Simulation summary

With HSE06 hybrid DFT, we obtain for cesium rubidium potassium arsenide (Cs₃RbK₂As₂) in P3m1 a theoretical least direct gap of 0.82 eV and a theoretical band gap with spin-orbit coupling of 0.63 eV.
Calculations on C₁₀H₇F₃N₂O₂S in P1̄ with HSE06 hybrid DFT yield a theoretical least direct gap of 3.61 eV and a theoretical band gap with spin-orbit coupling of 3.61 eV.
With r2SCAN+rVV10, we obtain for P₂Se in Cm a theoretical least direct gap of 1.11 eV.
Calculations on copper indium tin selenide (CuInSnSe₄) in Imma with HSE06 hybrid DFT yield a theoretical least direct gap of 0.82 eV, a theoretical band gap with spin-orbit coupling of 0.51 eV and a theoretical least direct gap with spin-orbit coupling of 0.70 eV. Experiment gives CuInSnSe4 (tetragonal) a band gap of 0.71 eV.